DFT results

a-InGaZnO4, O atom (bonded to 3 Ga; 3.77 Å from the defect) at an O vacancy (charge +2; the missing O was bonded to 2 In and 1 Zn; nearest metals In at 2.0 Å, In at 2.1 Å, Zn at 2.8 Å, Zn at 3.5 Å and Ga at 3.6 Å) / HSE06 on r2SCAN geometries (remark: such values missed their lab check; a learned potential made the glass; includes a lasting rearrangement of the glass) / ¹⁷O NMR quadrupolar coupling parameter C_Q 6.10 MHz